Simulation summary

| crystal | space group | system | method | HSE06 energy gap of a single layer in vacuum [eV] |
|---|---|---|---|---|
| BN | Fmm2 | - | the single-layer tool (HSE06, on r²SCAN+D3's structure) | 5.65 |
| β-arsenic telluride | #166 | - | the single-layer tool (HSE06, on r²SCAN+D4's structure) | 0.94 |
| InGeTe | #166 | - | HSE06 | 0.64 |
| Sb$_{2}$Te$_{2}$S | #166 | - | HSE06 | 1.19 |
| tungsten dichloride dioxide | #26 | - | the single-layer tool (HSE06, on r²SCAN+D4's structure) | 3.32 |
| titanium trisulfide | #11 | orbitals: S Ti | the single-layer tool (HSE06, on r²SCAN+D4's structure) | 1.11 |
| SnSb$_{2}$Te$_{4}$ | #166 | - | HSE06 | 0.89 |
| ZrTeS | P3m1 | - | the single-layer tool (HSE06, on r²SCAN+rVV10's structure) | 0.43 |
| Bi$_{2}$Ca$_{3}$Te$_{6}$ | #166 | - | the single-layer tool (HSE06, on r²SCAN+rVV10's structure) | 1.93 |
| HfSeS | #156 | - | the single-layer tool (HSE06, on r²SCAN+D4's structure) | 1.60 |
| Ge$_{4}$SeS$_{3}$ | #2 | - | the single-layer tool (HSE06, on r²SCAN+D4's structure) | 2.36 |
| Pd$_{2}$S$_{3}$ | #59 | - | HSE06 | 1.40 |
| tetradymite-type Bi$_{2}$Te$_{2}$Se | - | - | the single-layer tool (HSE06, on r²SCAN+rVV10's structure) | 1.35 |
| ε-InSe | P-6m2 | - | the single-layer tool (HSE06, on r²SCAN+rVV10's structure) | 2.43 |
| Sb$_{2}$Se$_{2}$S | #166 | - | the single-layer tool (HSE06, on r²SCAN+D4's structure) | 1.03 |